Within RPBE on r2SCAN geometries, K diffusing by the vacancy mechanism in CuAl2 [I4/mcm] (substitutional on the Al site, paired with V_Al) (remark: not checked against measurements) is found to have a solute-vacancy binding energy (positive if they attract) of 1.40 eV.